- GaSI (Pca2_1): r2SCAN shifted to the HSE06 gap+SOC refractive index at 589 nm (along a) 2.23, refractive index at 589 nm (along b) 2.46, refractive index at 589 nm (along c) 2.29
- CuY4Ge8 (Pmm2): r2SCAN meta-GGA interband ε2 (0.5 eV) 54, interband ε2 (0.75 eV) 34, interband ε2 (1 eV) 28, interband ε2 (1.25 eV) 28, interband ε2 (1.5 eV) 24, interband ε2 (2 eV) 18
- Sn3Sb4 (P-43m): r2SCAN meta-GGA r2SCAN gap without the coupling 0.15 eV
- LiCeZnAs2 (P3m1): r2SCAN shifted to the HSE06 gap computed onset above band gap 0.29 eV, onset of direct absorption at 10 per μm 2.44 eV, direct absorption at 589 nm 1.1 per μm, efficiency of an ideal solar cell 0.5 μm thick by direct absorption 21.8 %
- SnNi2Sc2 (Immm): r2SCAN meta-GGA elastic constant (C44) 11.7 GPa, elastic constant (C55) 43.8 GPa, elastic constant (C66) 60.4 GPa
- C18H16O4 (P-1): r2SCAN+rVV10 shifted to the HSE06 gap onset of direct absorption at 1 per μm 3.57 eV, computed onset above band gap 0.25 eV, onset of direct absorption at 10 per μm 3.62 eV, direct absorption at 589 nm 0.00 per μm, efficiency of an ideal solar cell 0.5 μm thick by direct absorption 1.2 %
- AlZrRu2 (Fm-3m): r2SCAN meta-GGA mean Bader basin volume (Ru) 21.0 Å³, mean Bader basin volume (Zr) 12.0 Å³, mean Bader basin volume (Al) 7.2 Å³
- Ra3Ga3NbSi2O14 (P321): r2SCAN meta-GGA nearest neighbours (Si–O) 1.59 Å, nearest neighbours (Ga–O) 1.82 Å, nearest neighbours (Nb–O) 1.99 Å, nearest neighbours (Ra–O) 2.78 Å
- ZrNpLa2N4 (P2/m): r2SCAN meta-GGA formation energy -1.66 eV/atom
- Ra5Po4S (Immm): r2SCAN+rVV10 formation energy -1.82 eV/atom
- FeSb2F12 (P-1): r2SCAN+U+rVV10 electrons per atom (filled shells, Fe 3d) 6.1, band centre from the valence band top (filled shells, Fe 3d) -3.28 eV, electrons per atom (filled shells, Sb 5s) 0.6, band centre from the valence band top (filled shells, Sb 5s) -10.13 eV, electrons per atom (filled shells, Sb 5p) 0.8, band centre from the valence band top (filled shells, Sb 5p) -6.75 eV
- Sn5Tl4Sb8Se24 (C2/m): r2SCAN+rVV10 mean Bader charge (Tl) 0.59 e, mean Bader charge (Sn) 1.34 e, mean Bader charge (Sb) 1.02 e, mean Bader charge (Se) -0.72 e